First-principles data

## Sc₂Ge (P4/nmm)
r²SCAN results
remark: metallic, and in good metals electrons carry most of the heat
electronic thermal conductivity from the Wiedemann–Franz law at 300 K: 12 W m-1 K-1
B/G: 1.39
compressional wave velocity: 6.12 km s⁻¹
vt: 3.71 km s⁻¹
mean sound velocity vm: 4.10 km s⁻¹
θD: 445 K
minimal lattice thermal conductivity (k_min): 1.0 W m-1 K-1

## Eu₂PbI₆ (R3̄m)
r²SCAN+rVV10 results
⟨V_Bader⟩(Pb): 26.9 Å³
⟨V_Bader⟩(Eu): 22.1 Å³
⟨V_Bader⟩(I): 52.2 Å³

## Au₅Cu (P4/mmm)
r²SCAN results
nearest-neighbour Cu–Au distance: 2.67 angstrom
NN Au–Au separation: 2.91 angstrom

## Au₆AgHf (C2/m)
r²SCAN results
L* (CIELAB colour): 78
a* coordinate in CIELAB color space: 1
CIELAB b* (+ yellow, − blue): 1
chroma (C*ab): 1

## C₁₃H₉CoN₅O₅ (C2/c)
r²SCAN+rVV10 results
ΔHf: -0.19 eV per atom

## Cu₂Ca₃O₄Cl₂ (I4/mmm)
r²SCAN+U results
E above hull: 0.0 meV/atom
density: 3.99 g/cm3

## GaCdBO₄ (I4̄)
r²SCAN results
volume per atom: 11.7 Å3/atom

## Al₂Ni₅Ti (I4/mmm)
r²SCAN results
width of the photon-energy range with hyperbolic dispersion: 0.00 eV
interband ε2 averaged over 800–2500 nm: 39

## Hf3Al3C5 (P63/mmc)
r²SCAN results
⟨V_Bader⟩(Hf): 11.3 Å³
⟨V_Bader⟩(Al): 4.1 Å³
⟨V_Bader⟩(C): 16.8 Å³

## VScBa₂O₆ (Fm3̄m)
HSE06 results
calculated VBM–CBM gap: 2.70 eV

## Au₃KSeS (P3m1)
HSE06 results
calculated VBM–CBM gap: 1.77 eV

## PtCu₂O₄ (C2/m)
r²SCAN+U results
magnitude of the Cu spin magnetic moment with spin-orbit coupling: 0.63 μB
magnitude of the O spin magnetic moment with spin-orbit coupling: 0.13 μB

## FeMnB₃ (Cmcm)
r²SCAN results
maximum integrated spin magnetization within an atomic sphere: 2.59 μB

## Pd₃La₂Ge (Fmmm)
r²SCAN results
ħω_p: 2.61 eV
Fermi velocity vF (rms): 2.88 ×10⁵ m/s
λ × ρ0: 23.9 ×10⁻¹⁶ Ω m²
minimum plasma frequency: 2.10 eV
max. plasma freq.: 3.00 eV
ρ0λ along the best axis: 20.3 ×10⁻¹⁶ Ω m²

## Y₂LaTl₃S₆ (C2/m)
r²SCAN+rVV10 results
electron effective mass at 3° from c*: 1.0 m_0
effective mass of electrons at an angle of 3° to the crystallographic a axis: 1.2 m_0
me*[010]: 1.3 m_0

## FeBF₅ (C2/c)
r²SCAN+U results
magnetic moment per atom: 0.00 μB/atom

## Ga₄Mg₃Ca (P4/mmm)
r²SCAN results
absorptive part of the interband relative permittivity at 0.5 eV: 128
absorptive part of the interband relative permittivity at 0.75 eV: 79
absorptive part of the interband relative permittivity at 1 eV: 55
absorptive part of the interband relative permittivity at 1.25 eV: 34
absorptive part of the interband relative permittivity at 1.5 eV: 21
absorptive part of the interband relative permittivity at 2 eV: 8.5

## Sr₈As₅H (I4̄)
r²SCAN with spin–orbit coupling results
split-off energy Δso: 0.18 eV
energy separation of the spin-split valence bands: 0.00 meV
spin-orbit-induced spin splitting in the conduction band: 0.00 meV

## RhRu₂Y₃ (P4/mmm)
r²SCAN results
Bader partial charge averaged over Y sites: 1.54 e
Bader partial charge averaged over Ru sites: -1.55 e
Bader partial charge averaged over Rh sites: -1.50 e

## TcRb₂Br₄Cl₂ (I4/mmm)
r²SCAN+rVV10 shifted to the HSE06 gap results
RI (long-wavelength limit): 2.01
electronic dielectric constant: 4.03
optical constant n at 589 nm: 2.14
static electronic birefringence: 0.101
optical birefringence at 589 nm: 0.155
direct absorption onset at α = 1 μm⁻¹: 2.95 eV

## Ba3AgBi6Se13 (P21/m)
r²SCAN+rVV10 results
magnitude of the Ag spin magnetic moment with spin-orbit coupling: 0.16 μB
total spin magnetic moment with spin-orbit coupling: 0.89 μB per formula unit

## Ti₂Y₂O₅Se₂ (I4/mmm)
r²SCAN results
valence-band hole effective mass within the ab plane: 0.51 m_0
m*h,∥c: 26 m_0

## RuCd₂Na₃O₆ (C2/m)
r²SCAN results
maximum integrated spin magnetization within an atomic sphere: 1.64 μB

## Sn₄PdNiCa₂ (Amm2)
r²SCAN results
real part ε1 of the complex permittivity for 633 nm light: 1.0
imaginary part of the relative permittivity at 633 nm: 19

## Ga₂Ag₂SeS₃ (C2)
r²SCAN results
B/G: 3.43
compressional wave velocity: 4.27 km s⁻¹
vt: 1.96 km s⁻¹
mean sound velocity vm: 2.20 km s⁻¹
θD: 233 K
minimal lattice thermal conductivity (k_min): 0.57 W m-1 K-1

## Y₆GeAs₂S₃ (C2/m)
r²SCAN results
yttrium 4d occupation number per atom: 2.0
germanium 4s occupation number per atom: 1.3
normalized first moment of the occupied Ge 4s projected density of states about EF: -8.44 eV
germanium 4p occupation number per atom: 3.2
normalized first moment of the occupied Ge 4p projected density of states about EF: -1.92 eV
arsenic 4s occupation number per atom: 1.5

## RuV₃Zr₂ (R3̄m)
r²SCAN results
saturation magnetic polarisation Js: 0.010 T
spin polarization P at the Fermi energy: -9 %

## AlVO4 (Pnc2)
r²SCAN results
aluminum 3p occupation number per atom: 0.6
centroid of the occupied Al 3p PDOS (E_VBM = 0): -4.22 eV
vanadium 3d occupation number per atom: 2.8
centroid of the occupied V 3d PDOS (E_VBM = 0): -3.89 eV
oxygen 2p occupation number per atom: 4.9
centroid of the occupied O 2p PDOS (E_VBM = 0): -2.94 eV

## BeFrCl₃ (C2/m)
r²SCAN+rVV10 results
DOS effective mass md* of the conduction band: 0.38 m_0
effective conduction band density of states (300 K): 5.9e+18 cm⁻³
energy difference between the first and second conduction bands: 0.62 eV
hole effective mass: 6.8 m_0
DOS effective mass m*_DOS (holes): 12 m_0
effective density of states in the valence band at 300 K: 1.1e+21 cm⁻³

## Mg3Ag4Al (R-3m)
r²SCAN results
nearest-neighbour Ag–Al distance: 2.77 angstrom
nearest-neighbour Mg–Ag distance: 2.79 angstrom

## RuMnV₄ (Cmmm)
r²SCAN results
stiffness matrix element C44: 91.4 GPa
stiffness matrix element C55: 121 GPa
stiffness matrix element C66: 91.1 GPa

## Ba4PtCu3 (Pmm2)
r²SCAN results
unscreened Drude plasma energy: 3.10 eV
lowest bare plasma energy over all polarisations: 2.07 eV
lowest plasmon excitation energy: 6.23 eV
plasmonic FOM (−Re ε/Im ε) at 633 nm: 0.28
fraction of incident sunlight absorbed by an opaque specimen: 49 %
visible transmittance T_vis at a film thickness of 10 nm: 42 %